{"formula": "BaSrGe2O6", "sg": "P4/mmm, tetragonal", "xc": "MACE-MPA-0 (machine-learned potential)", "E_f [eV per atom]": -2.27}
{"formula": "SnMoS4", "sg": "Imma, orthorhombic", "xc": "WC", "E_f [eV per atom]": -0.53}
{"formula": "Na2SbNbO6", "sg": "P4/mmm, tetragonal", "xc": "PBE", "E_f [eV per atom]": -2.01}
{"formula": "ScV2N2I", "sg": "P-6m2, hexagonal", "xc": "LDA", "remark": "doubtful: it includes the strain energy of another functional's geometry", "E_f [eV per atom]": -1.07}
{"formula": "TaRuCoAl", "sg": "P4mm, tetragonal", "xc": "MACE-MPA-0 (machine-learned potential)", "E_f [eV per atom]": -0.52}
{"formula": "CdZnSSe", "sg": "Pmm2, orthorhombic", "xc": "PBE", "E_f [eV per atom]": -0.67}
{"formula": "Cu2SSe", "sg": "P4mm, tetragonal", "xc": "rev-vdW-DF2", "E_f [eV per atom]": -0.12}
{"formula": "Nb6AlBi", "sg": "Pm-3", "xc": "PET-OMAD-S (machine-learned potential)", "E_f [eV per atom]": -0.11}
{"formula": "PbCaTi2O6", "sg": "P4/mmm", "xc": "r2SCAN+rVV10", "E_f [eV per atom]": -3.02}
{"formula": "MnFe2Ni", "sg": "P4mm", "xc": "LDA", "remark": "doubtful: it includes the strain energy of another functional's geometry", "E_f [eV per atom]": 0.03}
{"formula": "AuSn8Sb", "sg": "C222, orthorhombic", "xc": "revTPSS", "remark": "doubtful: it includes the strain energy of another functional's geometry", "E_f [eV per atom]": -0.06}
{"formula": "ZrTi2SnS8", "sg": "P2, monoclinic", "xc": "LDA", "remark": "doubtful: it includes the strain energy of another functional's geometry", "E_f [eV per atom]": -1.21}
{"formula": "Pb3Hg2S3Se2", "sg": "R3m, rhombohedral", "xc": "PBE", "E_f [eV per atom]": -0.31}
{"formula": "Mn3ReO6", "sg": "P-1, triclinic", "xc": "PBE+U", "E_f [eV per atom]": -2.00}
{"formula": "In2Ga2SeTe3", "sg": "Fmm2, orthorhombic", "xc": "r2SCAN+rVV10", "remark": "doubtful: it includes the strain energy of another functional's geometry", "E_f [eV per atom]": -0.28}
{"formula": "LuMnIn2Ga2", "sg": "Cmcm", "xc": "PBE", "E_f [eV per atom]": -0.11}
{"formula": "TiSSe", "sg": "P-3m1", "xc": "PET-OMAD-S (machine-learned potential)", "remark": "doubtful: it includes the strain energy of another functional's geometry", "E_f [eV per atom]": -1.11}
{"formula": "TaNbC2", "sg": "P4/mmm, tetragonal", "xc": "RPBE", "E_f [eV per atom]": -0.65}
{"formula": "Y2ScAlN4", "sg": "P2/m, monoclinic", "xc": "PBEsol", "E_f [eV per atom]": -1.63}
{"formula": "Fe2Co3Ni3", "sg": "Fmmm, orthorhombic", "xc": "PBEsol", "E_f [eV per atom]": -0.04}
{"formula": "MgHgZnTe3", "sg": "Cm, monoclinic", "xc": "SevenNet-0 (machine-learned potential)", "E_f [eV per atom]": -0.51}
{"formula": "MnGeS2", "sg": "Pmmm, orthorhombic", "xc": "rSCAN", "remark": "doubtful: it includes the strain energy of another functional's geometry", "E_f [eV per atom]": -0.60}
{"formula": "AlIn2GaO6", "sg": "R3, rhombohedral", "xc": "SevenNet-0 (machine-learned potential)", "E_f [eV per atom]": -1.96}
{"formula": "Hf2TiSiO8", "sg": "I-4m2, tetragonal", "xc": "MACE-MPA-0 (machine-learned potential)", "E_f [eV per atom]": -3.36}
{"formula": "AgSbPCl", "sg": "Amm2, orthorhombic", "xc": "LDA", "E_f [eV per atom]": -0.23}
{"formula": "GeSi2", "sg": "P3m1, trigonal", "xc": "rev-vdW-DF2", "remark": "doubtful: it includes the strain energy of another functional's geometry", "E_f [eV per atom]": 0.02}
{"formula": "Pt2SSe3", "sg": "P-3m1, trigonal", "case": "ordering with P-3m1 symmetry, 25% of pairs unlike", "xc": "PBE", "remark": "doubtful: it includes the strain energy of another functional's geometry", "E_f [eV per atom]": -0.34}
{"formula": "NaLiTa2O6", "sg": "R32, rhombohedral", "xc": "r2SCAN", "remark": "doubtful: it includes the strain energy of another functional's geometry", "E_f [eV per atom]": -2.93}
{"formula": "HfPdS4", "sg": "P2/m, monoclinic", "xc": "r2SCAN", "remark": "doubtful: it includes the strain energy of another functional's geometry", "E_f [eV per atom]": -0.96}
{"formula": "In3AlSb4", "sg": "R3m, rhombohedral", "xc": "MACE-MPA-0 (machine-learned potential)", "E_f [eV per atom]": -0.12}
{"formula": "Y3Al5N8", "sg": "Cm, monoclinic", "xc": "PET-OMat-S (machine-learned potential)", "E_f [eV per atom]": -1.32}
{"formula": "NiAu2InSn", "sg": "P3m1, trigonal", "xc": "PBE", "E_f [eV per atom]": -0.03}